Calculated properties

Within LAK, BaHg2SnO5 in P3m1 (remark: doubtful) is found to have a DOS within ~0.2 eV of E_F of 0.050 states/eV per atom.

Within DFT (PBEsol), K2PdC2 in P-3m1 (on the lattice of Rb2PdC2) (remark: doubtful) is found to have a relative permittivity ε_r (electronic contribution, averaged over directions) of 5.677 and an orientationally averaged refractive index in the long-wavelength limit of 2.383.

Within PBE+D3(BJ), NbW3Se8 in Imm2 (+1% biaxial strain in the (010) plane) (remark: doubtful) is found to have a DOS within ~0.4 eV of E_F of 0.261 states/eV per atom.

Within DFT (PBEsol), Ni7Au in Fm-3m (lattice fixed to that of CuNi7) is found to have a DOS within ~0.2 eV of E_F of 1.561 states/eV per atom, a spin polarization near the Fermi level of -79.36 %, a Hill shear modulus of 115.2 GPa, a Young's modulus (Voigt–Reuss–Hill average) of 307.6 GPa, an elastic tensor component C11 of 399.4 GPa and an elastic tensor component C12 of 264.8 GPa.